Simulation summary

r²SCAN+rVV10 gives FeAuSb6 (space group C2/m) an EFG tensor eigenvalue Vzz for Fe of -1.36 ×10²¹ V/m² and a quadrupole asymmetry parameter for iron of 0.96.
r2SCAN gives Ti4AuAlN2 (space group P-6m2) an EFG tensor eigenvalue Vzz for Al of -4.20 ×10²¹ V/m², a quadrupole asymmetry parameter for aluminum of 0.00, a magnitude of the Al quadrupole coupling constant of 14.9 MHz, an Al NQR frequency ν_NQR (highest line) of 4.47 MHz and an EFG tensor eigenvalue Vzz for N of -0.01 ×10²¹ V/m².
r2SCAN gives ScPdAl (space group P-62m) an EFG tensor eigenvalue Vzz for Sc of 1.43 ×10²¹ V/m², a quadrupole asymmetry parameter for scandium of 0.61, a magnitude of the Sc quadrupole coupling constant of 7.63 MHz, a Sc NQR frequency ν_NQR (highest line) of 1.57 MHz, an EFG tensor eigenvalue Vzz for Al of 1.21 ×10²¹ V/m² and a quadrupole asymmetry parameter for aluminum of 0.37.
r2SCAN predicts that Sc2Pt9Ga (space group P4/mmm) has an EFG tensor eigenvalue Vzz for Sc of -0.01 ×10²¹ V/m², an EFG tensor eigenvalue Vzz for Ga of -0.08 ×10²¹ V/m², a quadrupole asymmetry parameter for gallium of 0.00, a magnitude of the Ga quadrupole coupling constant of 0.319 MHz and a Ga NQR frequency ν_NQR (highest line) of 0.160 MHz.